Sr₃PaV₂O₉ (P1)
functional: r²SCAN+U
formation enthalpy: -3.21 eV atom⁻¹

CsVO2(NO3)2 (P212121)
functional: r2SCAN
formation enthalpy: -1.24 eV atom⁻¹

La₆Ni₄RuAl₃Sn (P6̄m2)
functional: r2SCAN
formation enthalpy: -0.53 eV atom⁻¹

C₁₂H₁₂NaO₁₂Yb (C222₁)
functional: r²SCAN+rVV10
formation enthalpy: -0.95 eV atom⁻¹

Mn2Pd3Pt3 (Pmmm)
functional: r2SCAN
formation enthalpy: -0.44 eV atom⁻¹

TiRuRhGa (F4̄3m)
functional: r2SCAN
formation enthalpy: -0.90 eV atom⁻¹

MnNi₃Ga (C2/c)
functional: r2SCAN
formation enthalpy: -0.28 eV atom⁻¹

Fe₂IrSi (Immm)
functional: r2SCAN
formation enthalpy: -0.30 eV atom⁻¹

MoRu₃Si₂ (P4/mmm)
functional: r2SCAN
formation enthalpy: -0.48 eV atom⁻¹

Y₂CuInS₄ (Cmcm)
functional: r2SCAN
formation enthalpy: -1.63 eV atom⁻¹

LaPt₃Ge₂ (P6₃/mmc)
functional: r2SCAN
formation enthalpy: -0.85 eV atom⁻¹

GeVSe₃ (P1̄)
functional: r²SCAN+rVV10
formation enthalpy: -0.62 eV atom⁻¹